Simulation summary

Q: What does HSE06+D3 give for Mg₄As₂Te (#119)?
A: The calculated minimum direct energy gap is 2.32 eV, the calculated fundamental gap including spin–orbit effects is 2.18 eV, the calculated density is 3.53 g/cm3 and the energy above the convex hull of competing phases is 92 meV per atom.

Task: estimate the HSE06 result for GdHg15Be4AsSe19 (P1).
Answer: calculated minimum direct energy gap 0.91 eV

Task: estimate the HSE06 result for InAlSe3 (P61).
Answer: calculated minimum direct energy gap 2.72 eV

Task: estimate the HSE06 result for AlZn₈Mg₇OF₃₁ (#35).
Answer: calculated minimum direct energy gap 5.50 eV

Q: What does HSE06 give for Rb₄AsCl₃ (#4)?
A: The calculated minimum direct energy gap is 1.37 eV.

Q: What does r2SCAN+U give for NiCr2O7 (Pa-3)?
A: The calculated minimum direct energy gap is 2.46 eV.

Q: What does r2SCANh give for HfRbAsSe (#11)?
A: The calculated minimum direct energy gap is 1.13 eV, the calculated fundamental gap including spin–orbit effects is 0.96 eV, the calculated density is 6.36 g/cm3 and the energy above the convex hull of competing phases is 42 meV per atom.

Task: estimate the HSE06 result for K₁₂SiTe₃F₁₀ (#47).
Answer: calculated minimum direct energy gap 3.32 eV, calculated fundamental gap including spin–orbit effects 3.10 eV, calculated density 2.85 g/cm3 and energy above the convex hull of competing phases 16 meV per atom